Calculated properties

- vacant oxygen site near the boundary between amorphous SiO2 and the (010) face of β-phase Ga2O3, 2.4 Å from interface 1 on the β-Ga2O3 side, 4-fold Ga-coordinated site: HSE06 (remark: one site in one model; a metastable level; this method missed its lab check; includes rebonding) vertical level above valence band of β-Ga2O3 (charge +1 to 0) 4.17 eV, relaxation energy after the vertical transition from charge +1 to 0 1.24 eV, vertical level above valence band of β-Ga2O3 (charge 0 to +1) 1.51 eV, relaxation energy after the vertical transition from charge 0 to +1 1.42 eV, ΔQ (+1/0) 6.9 amu^½ Å